Simulation summary

When a HfNbMnCo(110) slab (F-43m, #216) (4.3 Å film) is calculated with SevenNet-0 (machine-learned potential), the surface energy is 2.0 J/m2.
We ran SOGGA on the (110) surface of Hf2ZrTaSi2 (Fmm2) (8.9 Å film) and found that its calculated band gap is 0.0 eV.
When a BaAgGa3(100) slab (I4mm, #107) (6.7 Å film) is calculated with DFT (PBEsol) (remark: doubtful), the density of states within about 0.2 eV of the Fermi level is 0.699 states/eV per atom.
When a SrLaPt2P2(11-20) slab (P-3m1, #164) (8.3 Å film) is calculated with MS-B86bl, the work function is 3.5 eV.
We ran DFT (PBEsol) on a neutral Pd vacancy in MgZrPd2 (P4/mmm, #123) (32-atom cell) and found that its density of states within about 0.4 eV of the Fermi level is 0.761 states/eV per atom.
When Li2TeI6 (R-3) is calculated with rVV10 (remark: without LO-TO splitting), the top optical phonon is 221 cm-1.
We ran r²SCAN+SOC on CaAuAgIn (F-43m, #216) and found that its density of states within about 0.4 eV of the Fermi level is 0.378 states/eV per atom.
When a Sn dopant on a Ga site (4-fold site) in Ca2AgGa3Ge4 (C222, #21) (1 in 9) is calculated with hybrid DFT (HSE06), the substitution energy is 0.5 eV.
When Mg2Cd2Se3Te (Cm) is calculated with TASK, the calculated widest gap near the Fermi level is 2.668 eV and the calculated gap between filled and empty levels is 2.668 eV.
When a (010) film of Sr2FeTaO6 (about 11 Å thick) is calculated with DFT (r2SCAN) (remark: not the ground state), the net moment is 0.5 μB/atom.
When Sc2Pd2Ge3 (P21/m, #11) is calculated with DFT (PBEsol), the density of states within about 0.4 eV of the Fermi level is 0.455 states/eV per atom.
We ran DFT (PBEsol) on Pd (Fm-3m) and found that its density of states within about 0.4 eV of the Fermi level is 1.771 states/eV per atom.
When Pb substituting for Al (next to 6 Al, 2 Nb and 4 Ti) in Ti4NbAl5 (Cm) (1 in 15) is calculated with r²SCAN+rVV10, the density of states within about 0.4 eV of the Fermi level is 0.685 states/eV per atom.
When a neutral Au-on-Cu antisite defect in Au6Cu2Ga (C2/m, #12) (36-atom cell, from the pure elements) is calculated with DFT (r2SCAN), the defect formation energy is 0.2 eV.
When FeAuZn (P4/nmm, #129) is calculated with hybrid DFT (HSE06) (remark: doubtful: it includes the strain energy of another functional's geometry), the energy of formation is -0.1 eV/atom.
When the (001) surface of Ca2ZnO3 (Immm) (14.5 Å film) is calculated with MACE-MPA-0 (machine-learned potential), the surface energy is 1.3 J/m2.